DFT results

uranium ruthenium antimonide (URuSb<sub>2</sub>) in P4/nmm; r2SCAN; depth of absorption at 30.4 nm by TDDFT: 21.7 nm; depth of absorption at 58.4 nm by TDDFT: 19.5 nm; reflectance at 30.4 nm by TDDFT: 0.53 %; reflectance at 58.4 nm by TDDFT: 3.3 %
lanthanum carbide (La<sub>2</sub>C) in R-3m; Meep, on r2SCAN; contrast of the mask's dense lines: 94.6 %; mask's difference in best focus between two pitches: 9.7 nm